Computed values

YLu2ScO6 (space group R3), +0.5% biaxial strain in the (11-20) plane / PBEsol / ΔE vs. the undeformed cell: 0.403 meV/atom / average in-plane stress (σxx + σyy)/2 (tensile > 0): 1.178 GPa
TiNbN2 (space group No. 12), +0.8% uniaxial strain parallel to [100] / PET-OMAD-S (machine-learned potential) / ΔE vs. the undeformed cell: 0.586 meV/atom / longitudinal stress in uniaxial tension (+) or compression (−): 2.436 GPa
MgZnO2 (space group P3m1), +1.5% biaxial strain in the (0001) plane / rigid-ion Morse (force field) / ΔE vs. the undeformed cell: 2.187 meV/atom / average in-plane stress (σxx + σyy)/2 (tensile > 0): 1.818 GPa
FeCo3PtNi3 (space group No. 99), -1% uniaxial strain parallel to [001] / PET-OMat-S (machine-learned potential) / ΔE vs. the undeformed cell: 0.482 meV/atom / longitudinal stress in uniaxial tension (+) or compression (−): -1.338 GPa
CoNiCu (space group No. 44), (100)-plane biaxial strain: +3%, cell clamped out of plane / EAM (force field) / ΔE vs. the undeformed cell: 20.45 meV/atom / average in-plane stress (σxx + σyy)/2 (tensile > 0): 8.580 GPa
cubic perovskite CsCdF3, [001], [110] shear strain component = +2.4% / PBE+D4 / ΔE vs. the undeformed cell: 0.745 meV/atom / shear stress component: 0.528 GPa
WMo7 (space group P2/m), +3.6% shear strain between [001] and [010] / PET-OMat-S (machine-learned potential) / ΔE vs. the undeformed cell: 6.884 meV/atom / shear stress component: 3.865 GPa
SnGeO4 (space group No. 65), (001) biaxial strain, ε = +1% / rigid-ion Morse (force field) / ΔE vs. the undeformed cell: 3.070 meV/atom / average in-plane stress (σxx + σyy)/2 (tensile > 0): 4.556 GPa
MnCoNi6 (space group No. 123), +3% uniaxial strain parallel to [001] / PET-OMat-S (machine-learned potential) / ΔE vs. the undeformed cell: 4.716 meV/atom / longitudinal stress in uniaxial tension (+) or compression (−): 4.729 GPa
Al2PAs (space group No. 166), (0001) biaxial strain, ε = -1% / MACE-MPA-0 (machine-learned potential) / ΔE vs. the undeformed cell: 1.599 meV/atom / average in-plane stress (σxx + σyy)/2 (tensile > 0): -1.498 GPa
L12 Fe3Ni (space group No. 221), -1% uniaxial strain parallel to [001] / EAM (force field) / ΔE vs. the undeformed cell: 0.221 meV/atom / longitudinal stress in uniaxial tension (+) or compression (−): -0.611 GPa
TaNb3P4 (space group No. 5), +1.5% uniaxial strain parallel to [100] / PBEsol / ΔE vs. the undeformed cell: 4.209 meV/atom / longitudinal stress in uniaxial tension (+) or compression (−): 5.924 GPa